Q: What does r²SCAN+U give for Ba2FeSbO6 (space group Fm-3m)?
A: The largest atomic magnetic moment is 4.02 μB, the μ_0M_s is 0.00 T and the energy of the lowest non-ferromagnetic order relative to the ferromagnetic state is -48.6 meV per magnetic atom.

Q: What does r²SCAN+U+rVV10 fit to orders give for NiCoO2 (space group P4/mmm, #123)?
A: The Weiss temperature θ from a fit to spin-configuration energies is -289 K.

Q: What does r2SCAN give for MnVO4 (space group Pnc2, #30)?
A: The average volume per atom is 9.6 A^3/atom.

Q: What does HSE06 give for KNOF2 (space group Pnma, #62)?
A: The computed minimum vertical gap between the valence and conduction bands is 5.15 eV.